Computed values

When Hf<sub>3</sub>NbRu<sub>2</sub> (space group I-4m2) is calculated with HISS, the calculated band gap is 0.0 eV.